DFT results

chloromagnesite (magnesium dichloride) by HSE06 -> calculated direct gap Eg^dir 6.97 eV [measured: band gap = 9.2 eV]
Cd5Te4S (space group R3m), (11-20) surface by r²SCAN -> surface energy γ 0.22 J m⁻²
Lu2MoO6 (space group P2/c) by r2SCAN+U -> E_f -3.14 eV atom⁻¹
Cu4Ge2HI4Cl (space group P-3m1) by HSE06+D3 -> magnetic moment 0.00 Bohr magnetons per atom